Simulation summary

Crystal	Symmetry	System	Method	Remark	Result
zinc-blende GeC	F-43m	+1% biaxial strain in the (001) plane	LDA	-	calculated min. direct gap 3.260 eV
GeSi₂	C2/m, #12	-4.5% (001) biaxial strain	PBEsol	-	longest Ge–neighbour distance in the first coordination sphere 2.383 angstrom; ε_⊥ (normal to the (001) plane) 2.305 %
SrHfTe₆	-	isolated sheet, biaxial strain ε_∥ = +4%	PBEsol	doubtful	longest Te–neighbour distance in the first coordination sphere 3.746 angstrom
In₃PSb₂	Fmm2, #42	-	SCAN	doubtful: it includes the strain energy of another functional's geometry	total-energy difference E − E(ordered I4/mmm) -0.347 meV per atom